DFT results

NaCuS (P4/nmm), +1% biaxial strain in the (001) plane
functional: WC
harmonic mean of the directional hole effective masses: 0.273 m_e

AuCl (P42/ncm)
functional: optB88-vdW
elastic constant C33: 23.17 GPa
elastic constant C44: 8.47 GPa
VRH Poisson's ratio: 0.349